tetragonal Sc2Pt2Bi in No. 127 by r2SCAN => calculated band gap with SOC 0.00 eV
tetragonal Pt15CuZn4 in No. 123 by r2SCAN => calculated band gap with SOC 0.00 eV
tetragonal Rb2Mg5Pb3 in No. 139 by r2SCAN => calculated band gap with SOC 0.00 eV
tetragonal YbGa2Al2 in No. 139 by r2SCAN => calculated band gap with SOC 0.00 eV